Simulation summary

* w-AlN, N-site vacancy adjacent to a Mg-on-Al substitution, charge +1, spin 1/2, about Cs symmetry, nucleus: Al with 4 N at 1.87 to 1.92 Å, 2.98 Å from the atom with the most spin, mean of 2 alike: PBEsol on HSE06 geometries (remark: the isotropic part lacks core polarization) a$_{iso}$(²⁷Al) 7.97 MHz, axial part b of the aluminum-27 hyperfine interaction (A∥ = A$_{iso}$ + 2b) 0.56 MHz
* theta-Al$_2$O$_3$, N-on-O substitution adjacent to a F-on-O substitution, charge -1, spin 1/2, on the O site with 3 Al at a mean 1.83 Å and the O site with 4 Al at a mean 1.93 Å, about C1 symmetry, nucleus: Al with 4 O at 1.78 to 1.85 Å, 2.6 Å from the atom with the most spin: DD-PBE0 on HSE06 geometries (remark: this charge is never the stable one; the isotropic part lacks core polarization) a$_{iso}$(²⁷Al) 245 MHz, axial part b of the aluminum-27 hyperfine interaction (A∥ = A$_{iso}$ + 2b) 18.0 MHz